compound & symmetry & system & functional & calculated band gap [eV] & experiment \\
\hline
Na$_{2}$ScTe$_{2}$F & Cmmm, orthorhombic & - & r2SCAN & 0.51 & - \\
ZrHf3O8 & Cmmm & +1.8% shear strain between [001] and [100] & PBE0@PBE & 6.40 & - \\
Pb$_{3}$SnTi$_{2}$O$_{9}$ & P4/mmm, tetragonal & - & B3LYP & 3.28 & - \\
TiPd$_{3}$Al$_{2}$ & P-3m1, trigonal & on the lattice of TiNi3Al2 & r2SCAN & 0.00 & - \\
ordered SnS$_{0.5}$Se$_{1.5}$ & P-3m1, trigonal & +2% uniaxial strain along [1-100], other dimensions held & PBE & 0.47 & - \\
Mg$_{2}$CdZn$_{3}$O$_{6}$ & R3, rhombohedral & -1.2% uniaxial strain along [0001] & PBEsol & 1.23 & - \\
cubic PbZrO$_{3}$ & - & - & HSE06@PBE & 3.49 & - \\
PbCuPF & P4/mmm, tetragonal & - & SCAN & 0.00 & - \\
MgAl$_{2}$ZrO$_{6}$ & R32, rhombohedral & at 3 GPa & HSE06@PBE & 5.65 & - \\
BaAl$_{2}$ZrO$_{6}$ & R32, rhombohedral & at 2 GPa & PBE & 3.07 & - \\
BN & Fmm2, orthorhombic & -3.6% biaxial strain in the (010) plane, other dimensions held & HSE06@PBE & 4.84 & unstrained BN (phase not stated): band gap 6.4 eV (300 K, indirect) \\
alpha-quartz SiO$_{2}$ & - & -2.4% biaxial strain in the (0001) plane & HSE06@PBE & 7.65 & unstrained SiO2 (quartz, P3121): band gap 9.0 eV (approximate) \\
ordered InTe$_{0.5}$Se$_{0.5}$ & - & 2D slab & PBE+D3(BJ) & 1.20 & - \\
body-centered tetragonal ZnO & - & +3% biaxial strain in the (001) plane, other dimensions held & PBEsol & 0.58 & unstrained ZnO (phase not stated): band gap 3.2 eV (probably optical gap) \\
ordered Ga$_{0.25}$Al$_{0.75}$P & Pmm2, orthorhombic & - & r2SCAN & 0.00 & - \\
AsI$_{3}$ & R-3, rhombohedral & -0.8% uniaxial strain along [1-100] & rev-vdW-DF2 & 1.91 & unstrained AsI3 (R-3): band gap 2.54 eV (single crystal, linear extrapolation to 0 K) \\
Ga7Te10 & R32 & -2.4% uniaxial strain along [1-100] & HSE06@PBE & 1.58 & - \\
Ga$_{2}$AlAs$_{3}$ & Cm, monoclinic & Cm order with 44% unlike pairs & PBEsol & 0.70 & - \\
Al2O3 & R-3 & - & AM05 & 5.92 & Al2O3 (phase not stated): band gap 8.9 eV \\
Sn$_{3}$S$_{2}$Se$_{4}$ & C2/m, monoclinic & - & PBE & 0.58 & - \\
ordered Sn$_{0.5}$Ge$_{0.5}$Te & R-3m, rhombohedral & - & HSE06 & 0.34 & - \\
MgRuSn$_{4}$ & I4/mcm, tetragonal & - & r2SCAN & 0.00 & - \\
Al$_{2}$NP & P-6m2, hexagonal & - & optB88-vdW & 0.44 & - \\
Li$_{8}$GeO$_{6}$ & P6$_{3}$cm, hexagonal & - & LDA & 3.86 & - \\